Simulation summary

Within r2SCAN+rVV10, a vacuum-separated Hf0.5Zr0.5O2 (100) slab containing 6 cation planes and constructed from the non-centrosymmetric orthorhombic structure (space group Pca2_1) (polar axis c, Hf and Zr in alternate planes, 1×2 cell, bare, doped with 1 N for O and 1 F for O per 51 Å² cell, dopants in the outermost cation layer at the face with the lower vacuum level before doping) (remark: not checked against measurements; the doped film is only metastable) is found to have a minimum N–F distance of 3.37 Å and a mean per-bond change in bond vector at large distances from the dopants of 0.01 Å.